DFT results

[rev-vdW-DF2] SiH3Br on the Si-terminated (10-12) surface of NbSi2: shortest bond from adsorbate Si to surface Nb = 2.67 Å, shortest bond from adsorbate Si to surface Si = 2.72 Å, shortest bond from adsorbate H to surface Nb = 1.90 Å, longest Si-H bond length within the adsorbate = 1.71 Å, Si-Br bond length within the adsorbate = 2.32 Å